Calculated properties

* β-Si₃N₄(0001) slab carrying 6.0 OH and 6.0 NH per square nanometer, recoil ejection of N from the surface, N atom 1.18 Å below the topmost atom, with 3 N-Si bonds to the surface, recoil along the outward surface normal, 1.50 nm² cell, 0 K: DFT (r2SCAN) (remark: on a coarse k-mesh that may miss the band edges) computed band gap of the slab (before the kick) 5.01 eV
* bare p(2×2) buckled-dimer (100) surface of silicon modified by adding 6.8 HCl per square nanometer, recoil ejection of SiCl3 from the surface, center-of-mass impulse on SiCl₃ along the outward normal, with its Si atom 1.03 Å below the highest atom and 1 Si-Si bond to the substrate, cell area 1.18 nm², T = 0 K: DFT (r2SCAN) (remark: on a coarse k-mesh that may miss the band edges) computed band gap of the slab (before the kick) 1.85 eV
* LiF [Fm3̄m, #225], (110) surface plane, 15.5 Å thick slab, stepped cut, 3.99 × 5.64 Å surface cell: DFT (r2SCAN) (remark: on a k-mesh that may miss the band edges) computed band gap of the slab (with its surface states) 7.56 eV
* SiO₂ [P3₁21, #152], (0001) surface plane, α-quartz structure, 16.2 Å slab, relaxed in the 1×1 cell, cut between atomic planes 0.54 Å apart, with O outermost on both sides: DFT (r2SCAN) (remark: may depend on the slab's thickness; the slab may have begun to change phase, so it may depend on the thickness; on a k-mesh that may miss the band edges) computed band gap of the slab (with its surface states) 6.68 eV
* AlN [P6₃mc, #186], (101̄0) surface plane, WZ phase, relaxed (1×1) slab of thickness 18.8 Å, interlayer distance at the cut 1.79 Å, both surfaces Al–N terminated: DFT (r2SCAN) (remark: on a k-mesh that may miss the band edges) computed band gap of the slab (with its surface states) 3.67 eV